Crystal, Symmetry, Case, Functional, Remark, Result
WMoCo, Imm2, -, PBEsol+SOC, -, DOS near EF (about ±0.2 eV) 1.236 states/eV per atom
Co3CuNi4, P4/mmm, -, GGA-PBEsol, -, DOS near EF (about ±0.2 eV) 1.004 states/eV per atom; degree of spin polarisation around EF -68.32 %; largest on-site spin moment 1.666 μB
Au7Ag2, P-31m, -, BEEF-vdW, -, DOS near EF (about ±0.2 eV) 0.264 states/eV per atom
Pt2PbGa2, P6_3/mmc, -, LDA, -, DOS near EF (about ±0.2 eV) 0.357 states/eV per atom
NbPdSi, Imma, -, GGA-PBEsol, -, DOS near EF (about ±0.2 eV) 0.555 states/eV per atom
YPt3B2, P6/mmm, lattice fixed to that of YRu3B2, GGA-PBEsol, -, DOS near EF (about ±0.2 eV) 0.596 states/eV per atom
VSe, P63/mmc, -1% biaxial strain in the (0001) plane, r²SCAN, "not the ground state; doubtful: the average over energy may be far from the value at the Fermi level itself, and can even change the other way", DOS near EF (about ±0.2 eV) 0.084 states/eV per atom
AsTe2, R-3m, lattice fixed to that of AsSe2, OFR2, -, DOS near EF (about ±0.2 eV) 0.554 states/eV per atom
L12 PtNi3, -, -, LDA, -, DOS near EF (about ±0.2 eV) 1.657 states/eV per atom; mean carrier speed at the Fermi energy 2.541 10⁵ m/s; degree of spin polarisation around EF -55.68 %; largest on-site spin moment 0.627 μB
HfMnAuRh, F-43m, lattice fixed to that of HfMnIrRh, r²SCAN, -, DOS near EF (about ±0.2 eV) 0.564 states/eV per atom; mean carrier speed at the Fermi energy 6.148 10⁵ m/s; degree of spin polarisation around EF -17.55 %; largest on-site spin moment 4.065 μB
La2YO2, I4/mmm, uniaxial strain ε = +3.6% along [100], HSE, -, DOS near EF (about ±0.2 eV) 0.729 states/eV per atom
WCrNi, Imma, "+2% biaxial strain in (010), no Poisson relaxation", GGA-PBEsol, -, DOS near EF (about ±0.2 eV) 1.185 states/eV per atom; elastic strain energy 19.18 meV atom⁻¹; mean in-plane stress (negative in compression) 12.04 GPa